Computed values

Crystal; Space group; Case; observed; Method; Remark; Result
AgZn2InTe4; I-4; -; -; HSE06; -; "calculated minimum direct band gap 1.29 eV; calculated band-gap energy (incl. SOC) 1.01 eV; volumetric mass density 5.71 g/cm³; ΔE vs. competing phases 9 meV per atom"
CuGeAsSe; Pca2_1; -; -; r2SCAN; -; "volumetric mass density 5.54 g/cm³; ΔE vs. competing phases 7 meV per atom; cohesive energy of the solid 3.48 eV per atom"
CaSc35Sb18P18; P3m1; -; -; r2SCAN; -; formation enthalpy -1.4 eV per atom
LaPtIn intermetallic; P-62m; (11-21) face; -; r2SCAN; -; surface energy γ 1.0 J m⁻²
wurtzite GaN; P63mc; Si on Ga's site; -; a hydrogen-like model (on r2SCAN's band mass); a hydrogen-like estimate; "deepest defect energy level above the VBM or below the CBM, whichever is closer (DFT-HSE06) 0.03 eV; Si donor level below the conduction band minimum (HSE06) 0.03 eV"
scandium selenide (Sc2Se); Pnma; -; -; r2SCAN; -; formation enthalpy -1.1 eV per atom
wurtzite ZnSe; -; -; "density = 5.266 g/cm³ (wurtzite); ZnSe (F-43m): cohesive energy = 2.58 eV per atom (bulk 3D crystal)"; r2SCAN+rVV10; -; "volumetric mass density 5.32 g/cm³; ΔE vs. competing phases -490 meV per atom; cohesive energy of the solid 3.00 eV per atom"
NbSn intermetallic; P2_13; (100) face; -; r2SCAN; on (100), next to Nb; "DFT-r2SCAN reaction barrier for H2O dissociation from the adsorbed molecular precursor 0.69 eV; r2SCAN activation energy for H2O dissociation from the gas phase 0.01 eV; r²SCAN co-adsorption energy of adjacent H2O fragments -1.55 eV; TS energy for H2O bond scission calculated with the r2SCAN meta-GGA 0.013 eV"
sodium silver fluoride (NaAgF4); I4/mcm; -; -; r2SCAN+rVV10; -; "shear modulus 25 GPa; Young's modulus 64 GPa"
Li3GdI3Br3; R3; -; -; HSE06; -; calculated minimum direct band gap 4.17 eV
hafnium gallium silicide (Hf4GaSi); P4/mcc; (100) face; -; RPBE; on (100), next to Hf; RPBE activation energy for N2* dissociation 0.96 eV
HgCd2Te2Se; I-4m2; neutral v_{Cd} center, Cd-rich; -; r2SCAN+rVV10; -; formation energy E_f 2.5 eV
yttrium iridium boride (Y2Ir5B4); Fmmm; -; -; PBEsol; -; "shear modulus 121 GPa; Young's modulus 309 GPa"
ThRh2In; P63/mmc; -; -; r2SCAN; -; formation enthalpy -0.8 eV per atom
cadmium palladium oxide (Cd6PdO8); Fm-3m; -; -; r2SCAN+rVV10; -; net magnetization 0.0 μB per atom
Fe3In3Si2; P-1; (1-10) surface; -; r2SCAN; -; E_vac − EF 4.2 eV